Computed values

NbSnTi$_{2}$ [Cmcm, #63], (110) surface, 10.4 Å slab
functional: LDA
DOS near E$_{F}$ (about ±0.2 eV): 1.061 states/eV per atom